First-principles data

Crystal	Space group	Theory	4d-projected electron count per Rh site in the occupied bands	Centroid of the occupied Rh 4d PDOS (EF = 0) [eV]	5d-projected electron count per Au site in the occupied bands	Centroid of the occupied Au 5d PDOS (EF = 0) [eV]	5s-projected electron count per Sn site in the occupied bands	Centroid of the occupied Sn 5s PDOS (EF = 0) [eV]
Rh-Au-Sn compound RhAu₃Sn₆	P2₁/c, no. 14	DFT (r2SCAN)	8.5	-2.69	9.6	-5.11	1.6	-7.12